Computed values

Task: estimate the optB86b-vdW+SOC result for TiNiRu₅ in No. 123.
Answer: calculated band gap 0.00 eV

Q: What does r2SCANh give for SiC in P42/mnm (+0.8% biaxial strain in the (001) plane)?
A: The calculated band gap is 3.04 eV.
Measurements on unstrained SiC (6H, P63mc) find a band gap of 2.9 eV.

Task: estimate the r²SCAN result for ZrNiCuSi₂ in No. 119 (uniaxially strained by +1.2% along [100]).
Answer: calculated band gap 0.00 eV

Q: What does r2SCAN-L give for 2H-TaS₂ (uniaxially strained by +1.5% along [1-100])?
A: The calculated band gap is 0.00 eV.